DFT results

- BaCuLiO₂ in Imma, 1 + 1 superlattice: PBEsol+D3 hole eff. mass (directional harmonic avg.) 0.895 m0